First-principles data

When the (103) tetragonal Pd₂SrAs₂ surface (space group I4/mmm) (terminated by Pd over As) is calculated with DFT (r2SCAN), the displacement of surface palladium atoms away from the middle of the slab is -0.42 Å.
We ran DFT (r2SCAN) on the (111) surface of Ca2HfSnN4 (space group P2/m) (ending in 2 N over Ca2HfSn) and found that its displacement of surface nitrogen atoms away from the middle of the slab is -0.06 Å.
We ran DFT (r2SCAN) on the (010) monoclinic Ta₂Ca₂O₇ surface (space group C2/m) (terminated by Ca over 2 O) and found that its displacement of surface calcium atoms away from the middle of the slab is -0.20 Å.
We ran DFT (r2SCAN) on the (001) monoclinic NaH₃Se₂O₆ surface (space group P2₁/c) (terminated by O over HSe) and found that its displacement of surface oxygen atoms away from the middle of the slab is -0.62 Å.
We ran DFT (r2SCAN) on the (110) surface of CaWO4 (space group I41/amd) (ending in 2 O over CaW) and found that its displacement of surface oxygen atoms away from the middle of the slab is 0.02 Å.
We ran DFT (r2SCAN) on the (001) triclinic LaH₆P₃O₆ surface (space group P1̄) (terminated by H₂P over O) and found that its displacement of surface phosphorus atoms away from the middle of the slab is -0.08 Å.
When the (100) orthorhombic Mo₃Y₂O₁₂ surface (space group Pbcn) (terminated by O over O and MoO) is calculated with DFT (r2SCAN), the displacement of surface oxygen atoms away from the middle of the slab is -0.15 Å.
We ran r2SCAN+rVV10 on the (010) monoclinic GaZnAgSe₃ surface (space group Cm) (terminated by GaZnAgSe3 over GaZnAgSe3) and found that its displacement of surface silver atoms away from the middle of the slab is -0.60 Å, its displacement of surface zinc atoms away from the middle of the slab is -0.54 Å and its displacement of surface gallium atoms away from the middle of the slab is -0.53 Å.
When the (001) orthorhombic SnCa₂Se₃ surface (space group Immm) (terminated by a half layer of SnSe over CaSe) is calculated with r2SCAN+rVV10, the displacement of surface tin atoms away from the middle of the slab is -0.28 Å and the displacement of surface selenium atoms away from the middle of the slab is -0.12 Å.
We ran DFT (r2SCAN) on the (110) γ′-Co₃Ti surface (terminated by a half layer of Co over TiCo) and found that its displacement of surface cobalt atoms away from the middle of the slab is -0.27 Å.
When the (301) monoclinic Ti₅N₂ surface (space group C2/c) (terminated by Ti over Ti₃N₂) is calculated with DFT (r2SCAN), the displacement of surface titanium atoms away from the middle of the slab is -0.02 Å.
We ran DFT (r2SCAN) on the (0001) rhombohedral Y₆TeO₁₂ surface (space group R3̄) (terminated by 3 O over 3 O and 3 Y) and found that its displacement of surface oxygen atoms away from the middle of the slab is -0.15 Å.
We ran DFT (r2SCAN) on the (112̄0) glaserite-type Mo₂NaCs₃O₈ surface (terminated by 2 O over Cs₃NaMo₂O₄) and found that its displacement of surface oxygen atoms away from the middle of the slab is -0.03 Å.
When the (101̄) monoclinic Al₂Ca₂SiO₇ surface (space group P2₁) (terminated by O over AlO) is calculated with DFT (r2SCAN), the displacement of surface oxygen atoms away from the middle of the slab is 0.26 Å.
When the (100) surface of NaPTeO5 (space group P-1) (ending in TeO2 over O) is calculated with DFT (r2SCAN), the displacement of surface tellurium atoms away from the middle of the slab is -0.12 Å and the displacement of surface oxygen atoms away from the middle of the slab is -0.10 Å.
We ran DFT (r2SCAN) on the (103) tetragonal Pd₂YbGe₂ surface (space group I4/mmm) (terminated by Pd over Ge) and found that its displacement of surface palladium atoms away from the middle of the slab is -0.38 Å.
When the (112̄0) hexagonal ZnMg₈N₆ surface (space group P6₃/mcm) (terminated by Mg₆N₃ over Mg₄Zn₂N₆) is calculated with DFT (r2SCAN), the displacement of surface magnesium atoms away from the middle of the slab is -0.13 Å and the displacement of surface nitrogen atoms away from the middle of the slab is -0.04 Å.
We ran DFT (r2SCAN) on the (100) orthorhombic ZnIr₃Ca₃ surface (space group Cmcm) (terminated by ZnIr3Ca3 over ZnIr3Ca3) and found that its displacement of surface calcium atoms away from the middle of the slab is 0.05 Å and its displacement of surface zinc atoms away from the middle of the slab is -0.10 Å.
When the (010) monoclinic GeSe₂F₅ surface (space group C2/m) (terminated by GeSe₂F₅ over GeSe₂F₅) is calculated with r2SCAN+rVV10, the displacement of surface selenium atoms away from the middle of the slab is -0.25 Å and the displacement of surface germanium atoms away from the middle of the slab is 0.13 Å.
When the (001) orthorhombic Ta₅Si surface (space group Cmmm) (terminated by a half layer of Ta₂Si over 3 Ta) is calculated with DFT (r2SCAN), the displacement of surface tantalum atoms away from the middle of the slab is -0.25 Å and the displacement of surface silicon atoms away from the middle of the slab is -0.30 Å.
When the (010) orthorhombic Pt₃Sc₂Si₂ surface (space group Pbam) (terminated by Sc over Si) is calculated with DFT (r2SCAN), the displacement of surface scandium atoms away from the middle of the slab is -0.19 Å.
When the (011̄5) rhombohedral VGaO₂ surface (space group R3̄m) (terminated by a half layer of Ga over O) is calculated with DFT (r2SCAN), the displacement of surface gallium atoms away from the middle of the slab is 0.10 Å.
When the (101̄0) hexagonal PdGdSb surface (space group P6₃mc) (terminated by a half layer of Gd over PdSb) is calculated with DFT (r2SCAN), the displacement of surface gadolinium atoms away from the middle of the slab is -0.49 Å.
We ran r2SCAN+rVV10 on the (101) surface of TaTe2 (space group C2/m) (ending in Te over Te, Ta, Te and Ta) and found that its displacement of surface tellurium atoms away from the middle of the slab is -0.82 Å.